Relaxed structures from a DFT study of these cases:
- the reaction Zr(HCOO)3* + F* + HCOOH(g) → Zr(HCOO)4* + HF(g) at a top Zr atom (originally bonded to 6 F) on β-ZrF4(-111)
- the reaction Zr(HCOO)4* → Zr vacancy + Zr(HCOO)4(g) at a top Zr atom (originally bonded to 6 F) on β-ZrF4(-111)
- the reaction Zr* + 4 F* → Zr vacancy + ZrF4(g) at a top Zr atom (originally bonded to 6 F) on β-ZrF4(-111)
- the reaction Zr* + 4 F* + 4 HCOOH(g) → Zr vacancy + Zr(HCOO)4(g) + 4 HF(g) at a top Zr atom (originally bonded to 6 F) on β-ZrF4(-111)
- the etch reaction ZrF4(s) + 4 HCOOH(g) → Zr(HCOO)4(g) + 4 HF(g) of bulk ZrF4 (C2/c)
- a top Zr atom (originally bonded to 6 F) carrying 3 HCOO (the surface has 3 F fewer) on β-ZrF4(-111)
- a top Zr atom (originally bonded to 6 F) carrying 4 HCOO (the surface has 4 F fewer) on β-ZrF4(-111)

They can include metastable forms and reference structures, such as a clean host or a free molecule. Learned potentials proposed many of the starting structures, and made any amorphous part.

A slab (C4F104H4O8Zr27), relaxed in r2SCAN+rVV10 with the first 40 atoms held:
147
Lattice="12.5928 0 0 -5.6259 14.2797 0 0 0 30" pbc="T T F"
F 6.562 5.092 6
F 6.148 13.282 6.018
F -0.37 8.184 6.238
F 1.135 10.67 6.421
F 6.27 8.835 6.526
F -0.159 4.394 6.559
F 0.443 13.901 6.705
F 3.51 0.959 6.776
F 0.489 1.557 6.794
F 4.364 11.042 6.801
F -3.847 11.376 6.829
F 8.179 2.036 6.931
F 2.119 6.652 6.933
F -2.265 6.295 7.135
F 5.268 2.695 7.272
Zr 12.093 0.12 7.498
Zr 0.02 9.569 7.461
F -1.667 10.677 7.642
F 10.385 1.208 7.726
Zr 5.885 4.556 7.659
F 4.163 5.598 7.713
Zr 5.387 9.849 7.846
Zr 4.942 0.502 7.925
Zr -1.109 5.087 8.024
F 9.955 3.728 8.215
F 3.912 8.376 8.154
F -2.123 13.208 8.306
F -4.617 13.315 8.34
F 6.993 10.913 8.529
F 7.528 3.866 8.616
F 1.436 8.527 8.563
Zr -3.421 11.593 8.655
F 5.202 13.104 8.728
Zr 8.681 2.07 8.759
F 0.542 6.084 8.799
Zr 2.582 6.747 8.757
F -1.248 8.412 8.835
F 6.688 1.378 8.873
F 6.454 6.139 8.859
F 0.396 10.797 9.154
F 6.31 8.584 9.298
F -3.409 9.605 9.4
F 8.821 0.097 9.464
F -0.079 1.002 9.485
F 3.855 1.673 9.461
F -0.341 3.637 9.453
F 4.414 10.839 9.544
F 0.015 13.46 9.523
F 5.011 4.024 9.561
F 2.646 4.774 9.663
F -1.943 6.069 9.782
F 4.349 6.823 10.072
F 8.315 7.252 10.121
F 10.343 2.095 10.183
F -1.761 11.537 10.174
F 2.153 12.168 10.182
Zr -2.409 8.002 10.411
Zr 4.088 12.697 10.398
F -4.265 12.083 10.622
Zr 6.28 7.135 10.688
F 7.977 2.649 10.768
Zr 3.649 3.187 10.808
F 1.89 7.224 10.794
Zr 0.146 11.913 10.859
Zr -0.405 2.267 11.017
F 1.601 2.791 10.963
F -0.477 7.949 11.104
F 5.987 12.887 11.1
F 6.867 5.181 11.199
F 0.931 9.902 11.382
F 5.627 2.879 11.57
F 5.695 8.972 11.563
F -2.568 9.341 11.846
F -0.715 4.117 11.94
F 3.675 14.047 11.917
F 0.38 0.595 11.978
F 4.056 11.318 11.992
F -0.525 13.621 11.969
F 3.575 1.666 12.11
F 9.272 4.338 12.12
F 3.523 4.684 12.178
F -2.517 6.75 12.166
F 3.184 8.902 12.172
F 5.098 6.661 12.399
F 7.477 7.384 12.411
Zr 1.098 8.178 12.448
F -3.103 13.638 12.431
Zr 7.336 3.626 12.464
F -0.903 11.192 12.484
F 1.493 12.033 12.509
Zr -5.008 12.793 12.547
F 10.875 1.833 12.568
F -0.017 6.422 12.957
F 6.335 11.098 13.043
F -3.764 11.161 13.071
Zr 4.773 9.713 13.229
F 8.222 2.015 13.33
Zr -1.719 5.242 13.367
F 2.357 6.689 13.419
F -0.704 8.783 13.549
F 5.577 13.458 13.502
F 5.626 4.294 13.562
Zr 4.14 0.087 13.706
F 5.466 1.487 13.849
F 0.863 3.136 13.84
Zr 9.836 0.621 13.927
F 7.827 5.179 13.855
F 1.626 9.576 13.935
Zr 4.129 5.788 13.987
Zr -2.095 10.349 13.982
F 9.083 8.745 14.098
F 6.464 8.883 14.242
F 2.548 1.271 14.328
F 10.225 3.669 14.324
F 4.163 8.087 14.298
F 2.997 13.27 14.301
F -2.037 12.454 14.356
F -4.723 13.18 14.399
F 0.376 13.279 14.416
Zr 7.789 7.229 14.502
F 3.694 10.829 14.516
F 3.286 3.988 14.554
Zr 1.6 11.673 14.576
F 9.737 6.407 14.68
F 5.898 6.379 14.908
O 11.622 1.16 15.007
F -0.212 10.838 14.973
O -0.498 5.219 15.105
Zr 1.754 2.833 15.536
F 9.128 1.101 15.627
F -2.561 10.279 15.816
O 4.272 0.185 15.905
C 12.291 0.629 15.923
O 3.498 6.141 15.973
C -0.79 4.498 16.111
O 0.794 1.1 16.333
F 7.849 7.444 16.374
F 1.969 11.764 16.428
H 6.301 14.002 16.42
O -0.102 3.533 16.489
O 3.343 2.07 16.715
H -1.687 4.745 16.691
C 3.992 0.981 16.814
O 2.195 4.529 16.841
C 2.888 5.563 16.915
H 4.344 0.728 17.823
H 2.973 6.039 17.9

A slab (C4F104H4O8Zr27), relaxed in r2SCAN+rVV10 with the first 40 atoms held:
147
Lattice="12.5928 0 0 -5.6259 14.2797 0 0 0 30" pbc="T T F"
F 6.562 5.092 6
F 6.148 13.282 6.018
F -0.37 8.184 6.238
F 1.135 10.67 6.421
F 6.27 8.835 6.526
F -0.159 4.394 6.559
F 0.443 13.901 6.705
F 3.51 0.959 6.776
F 0.489 1.557 6.794
F 4.364 11.042 6.801
F -3.847 11.376 6.829
F 8.179 2.036 6.931
F 2.119 6.652 6.933
F -2.265 6.295 7.135
F 5.268 2.695 7.272
Zr 12.093 0.12 7.498
Zr 0.02 9.569 7.461
F -1.667 10.677 7.642
F 10.385 1.208 7.726
Zr 5.885 4.556 7.659
F 4.163 5.598 7.713
Zr 5.387 9.849 7.846
Zr 4.942 0.502 7.925
Zr -1.109 5.087 8.024
F 9.955 3.728 8.215
F 3.912 8.376 8.154
F -2.123 13.208 8.306
F -4.617 13.315 8.34
F 6.993 10.913 8.529
F 7.528 3.866 8.616
F 1.436 8.527 8.563
Zr -3.421 11.593 8.655
F 5.202 13.104 8.728
Zr 8.681 2.07 8.759
F 0.542 6.084 8.799
Zr 2.582 6.747 8.757
F -1.248 8.412 8.835
F 6.688 1.378 8.873
F 6.454 6.139 8.859
F 0.396 10.797 9.154
F 6.316 8.58 9.287
F -3.41 9.611 9.403
F 8.832 0.101 9.477
F -0.077 1.018 9.466
F 3.871 1.665 9.489
F -0.387 3.678 9.527
F 0.031 13.448 9.504
F 5.003 4.029 9.558
F 4.428 10.835 9.554
F 2.64 4.778 9.671
F -1.937 6.071 9.785
F 4.355 6.829 10.068
F 8.322 7.253 10.106
F 10.327 2.073 10.218
F -1.745 11.537 10.174
F 2.176 12.162 10.168
Zr -2.406 8.009 10.419
Zr 4.11 12.694 10.407
F -4.229 12.127 10.648
F 7.963 2.685 10.734
Zr 6.291 7.137 10.682
Zr 3.644 3.199 10.819
F 1.902 7.225 10.794
Zr 0.168 11.91 10.854
Zr -0.421 2.241 11.023
F 1.597 2.786 10.968
F -0.477 7.968 11.088
F 6.012 12.904 11.084
F 6.912 5.19 11.195
F 0.942 9.891 11.376
F 5.727 8.982 11.549
F 5.629 2.919 11.572
F -2.569 9.358 11.842
F -0.483 13.632 11.942
F 3.659 14.034 11.931
F 0.448 0.619 11.953
F 4.1 11.323 12.011
F -0.538 4.008 12.123
F 9.356 4.28 12.093
F 3.584 1.715 12.169
F 3.546 4.69 12.19
F -2.531 6.737 12.169
F 3.216 8.912 12.189
F 5.121 6.651 12.385
F 7.496 7.402 12.401
Zr 1.1 8.17 12.444
Zr 7.339 3.631 12.453
F -0.885 11.215 12.489
F 1.537 11.979 12.491
F -3.054 13.695 12.512
F 10.928 1.801 12.637
Zr -4.987 12.838 12.588
F -0.037 6.447 12.904
F 6.365 11.126 13.066
F -3.736 11.21 13.119
F 8.272 2.015 13.19
Zr 4.828 9.71 13.226
Zr -1.725 5.201 13.359
F 2.361 6.712 13.444
F 5.661 13.537 13.429
F -0.696 8.799 13.539
F 5.621 4.297 13.614
Zr 4.254 0.086 13.717
F 5.625 1.463 13.75
F 7.901 5.188 13.798
Zr 9.762 0.585 13.934
Zr 4.152 5.834 14.012
F 1.636 9.531 13.953
Zr -2.063 10.376 13.998
F 9.139 8.753 14.093
F 6.518 8.892 14.233
F 4.219 8.058 14.288
F 3.115 13.128 14.299
F 0.484 13.245 14.327
F 10.198 3.706 14.398
F -1.97 12.484 14.393
F -4.687 13.288 14.426
F 2.825 1.39 14.533
Zr 7.863 7.234 14.485
F 3.721 10.737 14.549
F 3.044 4.154 14.557
Zr 1.65 11.611 14.569
F 9.842 6.406 14.707
O -0.249 5.012 14.876
F 5.992 6.398 14.858
F -0.185 10.83 14.981
O 0.515 2.039 15.234
O 11.231 0.883 15.358
F 8.723 1.119 15.444
C -0.193 1.132 15.735
F -2.545 10.299 15.825
O 4.618 0.141 15.891
O 3.724 6.16 16.041
Zr 2.375 2.784 16.061
C -0.199 4.741 16.104
O 4.421 2.303 16.445
F 7.917 7.453 16.354
F 1.976 11.742 16.423
H 0.197 0.546 16.573
C 4.891 1.133 16.594
O 0.767 4.17 16.65
H -1.038 5.049 16.743
C 3.527 5.578 17.152
O 3.186 4.397 17.316
H 5.596 0.99 17.423
F 2.01 1.62 17.521
H 3.677 6.197 18.046

A slab (C4F104H4O8Zr27), relaxed in r2SCAN+rVV10 with the first 40 atoms held:
147
Lattice="12.5928 0 0 -5.6259 14.2797 0 0 0 30" pbc="T T F"
F 6.562 5.092 6
F 6.148 13.282 6.018
F -0.37 8.184 6.238
F 1.135 10.67 6.421
F 6.27 8.835 6.526
F -0.159 4.394 6.559
F 0.443 13.901 6.705
F 3.51 0.959 6.776
F 0.489 1.557 6.794
F 4.364 11.042 6.801
F -3.847 11.376 6.829
F 8.179 2.036 6.931
F 2.119 6.652 6.933
F -2.265 6.295 7.135
F 5.268 2.695 7.272
Zr 12.093 0.12 7.498
Zr 0.02 9.569 7.461
F -1.667 10.677 7.642
F 10.385 1.208 7.726
Zr 5.885 4.556 7.659
F 4.163 5.598 7.713
Zr 5.387 9.849 7.846
Zr 4.942 0.502 7.925
Zr -1.109 5.087 8.024
F 9.955 3.728 8.215
F 3.912 8.376 8.154
F -2.123 13.208 8.306
F -4.617 13.315 8.34
F 6.993 10.913 8.529
F 7.528 3.866 8.616
F 1.436 8.527 8.563
Zr -3.421 11.593 8.655
F 5.202 13.104 8.728
Zr 8.681 2.07 8.759
F 0.542 6.084 8.799
Zr 2.582 6.747 8.757
F -1.248 8.412 8.835
F 6.688 1.378 8.873
F 6.454 6.139 8.859
F 0.396 10.797 9.154
F 6.265 8.605 9.335
F 3.847 1.673 9.382
F -3.424 9.595 9.375
F 8.813 0.088 9.454
F -0.135 1.057 9.506
F -0.387 3.679 9.525
F 5.016 3.997 9.54
F 4.336 10.816 9.491
F -0.013 13.455 9.544
F 2.629 4.765 9.578
F -1.986 6.083 9.756
F 4.324 6.821 10.1
F 8.259 7.265 10.16
F -1.793 11.523 10.187
F 2.098 12.187 10.182
F 10.316 2.09 10.25
Zr 4.038 12.647 10.324
Zr -2.441 7.991 10.385
F -4.349 12.029 10.585
Zr 3.622 3.168 10.741
Zr 6.219 7.17 10.738
F 1.605 2.734 10.786
F 7.957 2.68 10.85
F 1.866 7.228 10.768
Zr 0.117 11.883 10.871
Zr -0.405 2.316 11.125
F -0.505 8.058 11.072
F 5.858 12.858 11.176
F 6.681 5.192 11.256
F 1 9.945 11.354
F 5.581 2.854 11.579
F 5.684 9.03 11.615
F -2.657 9.316 11.846
F 0.248 0.471 11.912
F -1.033 4.172 11.897
F 3.969 11.311 11.908
F 3.481 13.964 11.906
F 3.582 1.588 11.96
F 3.567 4.767 11.978
F -0.567 13.55 11.979
F -2.483 6.765 12.134
F 3.154 8.894 12.158
F 9.088 4.418 12.335
F -3.139 13.558 12.29
F 7.431 7.327 12.433
Zr 1.071 8.191 12.408
Zr 7.209 3.665 12.511
F 5.002 6.786 12.514
F -0.892 11.064 12.478
Zr 7.553 12.739 12.495
F 1.449 12.096 12.568
F 10.701 1.797 12.663
F 0.042 6.354 12.758
F -3.908 11.07 13.026
F 0.517 2.665 13.103
F 6.185 11.229 13.167
Zr 4.658 9.765 13.263
F 2.327 6.807 13.415
F 8.036 2.035 13.497
Zr -1.7 5.367 13.451
F -0.758 8.691 13.52
F 5.368 4.162 13.649
Zr 9.541 0.541 13.743
F 5.431 13.632 13.7
Zr -1.614 14.272 13.657
F 5.318 1.379 13.9
F 1.537 9.599 13.909
Zr -2.206 10.228 13.93
F 2.407 1.273 13.971
F 7.478 5.13 13.979
Zr 3.972 5.675 13.967
F 2.661 4.031 14.073
F 8.954 8.683 14.095
F 6.367 8.91 14.212
F -2.155 12.304 14.19
F -4.74 13.28 14.301
F 3.525 11.07 14.385
F 10.29 3.874 14.525
Zr 7.566 7.216 14.549
F 3.977 8.436 14.512
F 0.139 13.207 14.515
F 2.652 13.495 14.519
F 9.438 6.34 14.561
Zr 1.409 11.622 14.611
O 0.203 4.537 14.81
F 5.653 6.451 14.945
F -0.35 10.723 15.016
Zr 1.418 2.662 15.056
O -0.788 6.416 15.218
O -0.524 1.95 15.52
C 0.099 5.594 15.519
O 9.967 1.302 15.617
F 3.294 5.851 15.747
O 3.613 0.001 15.774
F -2.724 10.263 15.752
C 10.957 1.965 16.062
O 3.415 2.917 16.199
O 1.675 0.965 16.414
H 0.774 5.763 16.36
F 7.716 7.456 16.411
F 1.855 11.701 16.443
C 2.613 0.131 16.522
H 10.793 2.548 16.975
O 1.53 3.682 16.99
C 2.795 3.537 17.089
H -3.073 13.729 17.381
H 3.316 3.958 17.957

A slab (C4F104H4O8Zr27), relaxed in r2SCAN+rVV10 with the first 40 atoms held:
147
Lattice="12.5928 0 0 -5.6259 14.2797 0 0 0 30" pbc="T T F"
F 6.562 5.092 6
F 6.148 13.282 6.018
F -0.37 8.184 6.238
F 1.135 10.67 6.421
F 6.27 8.835 6.526
F -0.159 4.394 6.559
F 0.443 13.901 6.705
F 3.51 0.959 6.776
F 0.489 1.557 6.794
F 4.364 11.042 6.801
F -3.847 11.376 6.829
F 8.179 2.036 6.931
F 2.119 6.652 6.933
F -2.265 6.295 7.135
F 5.268 2.695 7.272
Zr 12.093 0.12 7.498
Zr 0.02 9.569 7.461
F -1.667 10.677 7.642
F 10.385 1.208 7.726
Zr 5.885 4.556 7.659
F 4.163 5.598 7.713
Zr 5.387 9.849 7.846
Zr 4.942 0.502 7.925
Zr -1.109 5.087 8.024
F 9.955 3.728 8.215
F 3.912 8.376 8.154
F -2.123 13.208 8.306
F -4.617 13.315 8.34
F 6.993 10.913 8.529
F 7.528 3.866 8.616
F 1.436 8.527 8.563
Zr -3.421 11.593 8.655
F 5.202 13.104 8.728
Zr 8.681 2.07 8.759
F 0.542 6.084 8.799
Zr 2.582 6.747 8.757
F -1.248 8.412 8.835
F 6.688 1.378 8.873
F 6.454 6.139 8.859
F 0.396 10.797 9.154
F 6.296 8.576 9.305
F -3.411 9.613 9.402
F 8.828 0.104 9.475
F -0.059 0.996 9.472
F 3.863 1.683 9.466
F -0.342 3.661 9.479
F 0.029 13.452 9.504
F 4.997 4.044 9.552
F 4.434 10.841 9.552
F 2.635 4.777 9.682
F -1.93 6.065 9.786
F 4.347 6.817 10.071
F 8.315 7.257 10.112
F 10.344 2.098 10.152
F -1.751 11.539 10.173
F 2.174 12.165 10.162
Zr -2.408 8.008 10.418
Zr 4.103 12.701 10.41
F -4.237 12.123 10.64
Zr 6.281 7.12 10.698
F 7.966 2.616 10.792
Zr 3.647 3.206 10.811
F 1.893 7.231 10.802
Zr 0.163 11.912 10.852
Zr -0.412 2.255 10.989
F 1.602 2.773 10.983
F -0.479 7.975 11.104
F 6.006 12.917 11.117
F 6.924 5.175 11.214
F 0.942 9.907 11.385
F 5.624 2.946 11.552
F 5.704 8.962 11.567
F -2.568 9.348 11.843
F -0.514 13.628 11.937
F 3.718 14.055 11.925
F 0.38 0.627 11.998
F 4.09 11.326 12
F 3.607 1.674 12.112
F -0.558 4.043 12.058
F 9.339 4.262 12.082
F 3.513 4.639 12.236
F -2.547 6.733 12.154
F 3.207 8.915 12.188
F 5.102 6.61 12.396
F 7.487 7.41 12.404
F 10.843 1.871 12.521
Zr 7.334 3.604 12.481
Zr 1.105 8.183 12.459
F -0.889 11.222 12.487
F 1.529 12.034 12.484
F -3.084 13.717 12.49
Zr -4.977 12.816 12.564
F -0.06 6.482 12.956
F 6.375 11.12 13.037
F -3.709 11.208 13.085
Zr 4.813 9.715 13.234
Zr -1.749 5.194 13.336
F 8.277 2.036 13.38
F 2.368 6.714 13.453
F 5.625 13.496 13.548
F 5.665 1.463 13.639
F 5.636 4.268 13.628
F -0.687 8.832 13.559
Zr 4.226 0.131 13.686
F 7.901 5.201 13.789
Zr 9.892 0.657 13.939
F 1.65 9.59 13.941
Zr 4.134 5.792 14.049
Zr -2.051 10.397 14.012
F -3.446 8.771 14.119
F 6.52 8.903 14.239
F 4.211 8.096 14.298
F 3.046 13.298 14.296
F 2.794 1.517 14.438
F 10.126 3.735 14.398
F -1.973 12.537 14.378
F -4.684 13.205 14.412
F 0.454 13.292 14.352
Zr 7.858 7.244 14.487
F 3.736 10.84 14.517
Zr 1.66 11.685 14.56
F 3.075 4.137 14.657
F 9.857 6.416 14.689
O -0.217 4.855 14.777
O 11.733 1.388 14.859
F 5.982 6.401 14.851
F -0.171 10.881 14.977
F 9.27 1.063 15.691
O 4.549 0.385 15.833
C -0.188 0.824 15.766
F -2.538 10.357 15.835
C -0.235 4.396 15.949
O 3.711 6.201 16.051
O 0.916 1.235 16.178
C 5.198 1.406 16.205
Zr 2.514 2.649 16.214
O 4.711 2.562 16.229
H 6.381 14.202 16.248
F 7.918 7.438 16.356
F 2.008 11.801 16.41
H 6.24 1.28 16.528
O 0.74 3.826 16.478
H -1.14 4.523 16.558
C 3.403 5.647 17.155
O 3.098 4.462 17.339
F 2.778 1.879 17.915
H 3.419 6.313 18.028
